Computed values

According to r2SCAN, interfacial Al in the Cu(111)/N-TiN(111) coincidence interface (N-terminated TiN) (minimum-energy site, areal solute density 1/0.66 nm⁻², commensurate 4:3 surface cells, θ = 30°, ε(TiN) = -2.4%, -2.4%) (remark: an idealized interface, with no sites tried inside the TiN) has a d_min(Al-N) at the Al solute of 1.95 angstrom, a d_min(Al-Cu) at the Al solute of 2.55 angstrom, an Al solute charge from Bader analysis of 2.07 e, a Hirshfeld magnetic moment of the aluminum solute of 0.00 μ_B and a Voronoi cell volume of the Al solute of 10.7 Å3. At the LC-ωPBE-D3(BJ)/SMD//B3LYP-D4 level, the aqueous cleavage of the In-O bond of In(OH)2(H2O)-OIn(OH)2(H2O) (a cluster model of In2O3) by HF2⁻ (3 further explicit waters, etchant at 1 mol/L, a path on which the metal first binds the new group) (remark: this method missed its lab check; includes the metal's uptake of water; the metal may hold too few waters; forms with a further bridge, which can be much lower, were left out) shows a Gibbs free energy of the product complex relative to the separated reactants at 25 °C of -47.2 kJ/mol. At the harmonic transition-state theory on rev-vdW-DF2 level, the surface reaction CCN(ads) → CN(ads) + C(ads) on Ni-terminated δ-Ni2Si(100) (indexed with b < a < c) (remark: this method missed its lab check on barriers) shows a log10 k_fwd (s⁻¹) at 200 °C of 2.5, a log10 k_fwd (s⁻¹) at 300 °C of 4.3, a log10 k_fwd (s⁻¹) at 400 °C of 5.7 and a log10 of the backward rate constant in site⁻¹ s⁻¹ at 300 °C and unit coverages of 2.1. At the r2SCAN+rVV10 level, the etch step *PtF4 + *F → PtF5(g) (the Pt is an adatom, and takes F from the terrace) on Pt(111) with 8.4 F/nm² on the terrace (1.07 nm² supercell) (remark: not checked against measurements; its electronic state is in doubt; the open-shell product is less sure) shows a reaction energy to the separated products of 3.46 eV and an energy of the desorbed gaseous product relative to its adsorbed state of 3.15 eV. According to RPBE//rev-vdW-DF2, the decomposition of surface-bound HCHO to surface-bound CH2 and oxygen adatom on Mo(111) has a forward barrier Ea,fwd, referenced to the adsorbed reactant of 0.59 eV and an ETS relative to the gas-phase reactant of -0.90 eV. At the r2SCAN+rVV10 level, fluorinated monoclinic-phase ZrO2(001), 7.5 bridging F per nm², after adsorbing 3.7 HF per nm² (1.07 nm² supercell) shows a highest occupied energy level in the top half of the slab with respect to vacuum of -8.44 eV and an E_LUMO − E_vac for the upper half of the slab of -3.82 eV. At the HSE06 level, P_i migration in ferroelectric orthorhombic HfO2 (path: the lowest for long-range travel along one line, charge -1) (remark: a rival form or path lies close; not checked against measurements) shows a lowest eigenvalue of the saddle-point elastic dipole tensor relative to the orientation-averaged ground state (positive for lattice expansion) of -19.7 eV, a second-largest eigenvalue of the migration dipole tensor P_sad − ⟨Pgs⟩, ground state averaged over its orientations, positive sign for dilation of -2.7 eV and a max. principal value of the migration dipole tensor, transition state minus orientational average of the ground state (> 0 for expansion) of 13.7 eV. According to LAK on r2SCAN geometries, an O atom (bonded to 2 Ga and 1 Zn; 3.86 Å from the defect) at interstitial H (charge +1; as a hydroxyl; nearest metals Zn at 2.3 Å, Ga at 2.4 Å, Zn at 2.6 Å, Zn at 2.8 Å and Ga at 3.1 Å) in amorphous gallium-zinc oxide (2:1 Ga:Zn) (remark: such values missed their lab check; a learned potential made the glass) has a C_Q (e²qQ/h) of ¹⁷O of 4.44 MHz. At the r2SCAN with HSE06 band edges level, interstitial ruthenium (Ru_i) in rutile GeO2 [P4_2/mnm, #136] (remark: a further charge may be stable; a lower state may be missing) shows a most positive stable charge state of 4 e and a lowest stable net charge of 0.00 e. At the rev-vdW-DF2 level, Si2H6 on Si/Rh(111) at an Si precoverage of 9.9 atoms/nm² (supercell area of 1.01 nm²) shows a Bader charge on the adsorbate (net) of -0.04 e, a work function shift upon adsorption of -0.10 eV and a wavenumber of the stiffest harmonic adsorbate mode of 2155 cm-1. According to ωB97M-V//ωB97X-D3(BJ), the gas-phase dissociation ReF5⁻ → ReF4⁻ + F (remark: not checked against measurements; a ground state's spin is unsure) has a ΔE of dissociation at 0 K of 4.28 eV. At the RPBE//r2SCAN+rVV10 level, the removal of one surface atom as SiCl(g) on 2×1 dimer-reconstructed (100) face of Si0.5Ge0.5, with one Cl bonded to each dimer atom, once it has adsorbed 0.8 × 10¹⁴ O cm⁻² (1.23 nm² supercell) (remark: not checked against measurements; a rebuilt layer, which a real surface needn't reach; an upper bound; one random arrangement of the alloy) shows an E_removal (easiest site found, any ligands from the surface) of 4.32 eV. At the PBEsol level, Pca2₁ ZrO2 with 3.12% Zn on cation sites, compensated by vacancies on 1.56% of O sites (fully relaxed, single Zr31ZnO63 SQS) (remark: not checked against measurements) shows an average high-frequency dielectric constant ε∞ of 5.46. At the ωB97M-V//r2SCAN+rVV10 level, bis(ethylcyclopentadienyl)ruthenium adsorbed on a full inhibitor layer of 1,2,4-triazole (bound by triazole + OH* → C2H2N3* + H2O; 3.4 per nm²) on a-SiO2 with a surface OH coverage of 4.1 per nm² (surface cell area 1.45 nm²) (remark: not checked against measurements; one patch of a glass that a learned potential made; the slab has a lower form) shows an adsorption energy for molecular (undissociated) adsorption, negative if favourable of -0.90 eV. At the optB88-vdW//rev-vdW-DF2 level, the reaction Al(C2H5)2(Cp)* → Al(C2H5)(Cp)* + C2H5* on Al-terminated Al3Ti(110) (remark: the same calculation in rev-vdW-DF2 missed its lab check; the barrier may be far too high, as the path may not begin at the reactant's lowest pose; the saddle is mainly another motion than the bond's breaking) shows a forward barrier Ea,fwd, referenced to the adsorbed reactant of 0.53 eV and an ETS relative to the gas-phase reactant of -0.59 eV. According to HSE06, O_i migration in beta-Si3N4 (path: the lowest for long-range travel along one line, charge -2) (remark: not checked against measurements) has an activation barrier for hopping of 0.56 eV. At the r2SCAN+rVV10 level, an O atom (bonded to H and C, and to Ti of the surface) of intact adsorbed iPrOH on hydroxylated anatase TiO2(001), with 4.7 terminal OH per nm² (coverage 0.78 per nm²) (remark: the real surface's full reconstruction is left out) shows a bond length d(O-H) of 0.96 angstrom, a bond length d(O-C) of 1.47 angstrom, a length of the O-Ti bond to the substrate of 2.16 angstrom and a Δz above the uppermost heavy atom of the adsorbate-free surface of 0.5 angstrom. At the RPBE//r2SCAN+rVV10 level, the etch step (*Si)2SiF2 + H(g) → (*Si)SiHF2 + *Si• (H• breaking the Si-Si back bond; once the site has reacted with 1 F2) on Si(111), with one F on each top Si atom (1.15 nm² cell) (remark: not checked against measurements; an adsorbed atom starts beneath the surface) shows a reaction energy from the separated reactants to the product of -1.47 eV. At the ωB97X-D3(BJ) level, the WO(C2H5)Cl3···Zn(C2H5)Cl product complex formed by gas-phase ligand exchange between WOCl4 and Zn(C2H5)2 (in the singlet electronic state) shows an interatomic distance R(W-Cl) for the bond cleaved during the reaction of 2.63 angstrom, a MBO(W–Cl) for the bond broken during the reaction of 0.47, an interatomic distance R(Zn-C) for the bond cleaved during the reaction of 4.24 angstrom, a MBO(Zn–C) for the bond broken during the reaction of 0.00, a W-C bond distance (bond that forms during the reaction) of 2.10 angstrom and a Mayer bond order (MBO) of the W–C bond created during the reaction of 1.09. According to r2SCAN-D4//ωB97X-D3(BJ), the gas-phase ion-pair formation e⁻ + CF3C≡CF → CF3CC⁺ (rearranged) + F⁻ + e⁻ (parent molecule: tetrafluoropropyne) (remark: not checked against measurements) has a 0 K thermochemical limit for the reaction of 12.42 eV. According to LDA, a perovskite cell of 8 BaTiO3 units with 3 of its titanium atoms replaced by zirconium (stress-free SQS, one configuration, sp. gr. Cm, pseudocubic c ≥ b ≥ a) (remark: the same calculation in r2SCAN+rVV10 missed its lab check; the cell is polar, so this may be a frozen ferroelectric's response) has a wavenumber of the soft transverse optical phonon polarised along a of 131 cm-1, a wavenumber of the soft transverse optical phonon polarised along b of 119 cm-1, a frequency of the soft mode polarized along c of 119 cm-1, a ratio of the soft-mode dielectric strength to the ionic permittivity along a of 0.54, a Δε_soft/ε_ion along b of 0.25 and a fraction of the c-axis ionic permittivity due to the soft mode of 0.25. According to HSE06 (relaxed in HSE06), an O vacancy in amorphous In-Ga oxide (In:Ga = 1:2) (180-atom sample no. 8) (remark: a learned potential made the glass; not checked against measurements; the RPA puts such levels lower in energy; corrected for the glass's own relaxation) has a +2/0 transition level depth below the conduction band edge, from the global-minimum site of each charge state of -0.12 eV. At the r2SCAN-D4//ωB97X-D3(BJ) level, dissociative electron attachment to gas-phase ZrFCl2 yielding ZrCl2⁻ + F (remark: not checked against measurements) shows a 0 K thermochemical limit for the reaction of 5.50 eV. According to HSE06 on r2SCAN geometries, F-43m SiGe containing 7.3×10²⁰ cm⁻³ of Al_Ge defects (3.12% of Ge sites) (ordered alloy, periodically repeated neutral dopants, lattice constants fixed at the undoped r2SCAN values, no SOC) (remark: not checked against measurements) has a rigid-band Fermi energy measured downward from the valence band edge of the dopant-free host at matched hole density of 0.291 eV and a rigid-band DOS at EF of the host at the same p-type carrier concentration of 4e+21 per eV per cm³.